DFT results

Q: What does r2SCAN+U give for Sr2NiRhO6 [I4/m]?
A: The largest site-resolved magnetic moment is 1.69 μB.